First-principles data

| Compound | Space group | Theory | Density of electronic states g(E) within roughly 0.2 eV on either side of the Fermi level [states/eV per atom] |
|---|---|---|---|
| SrZn$_4$ | I4/mmm, No. 139 | HSE06 | 0.318 |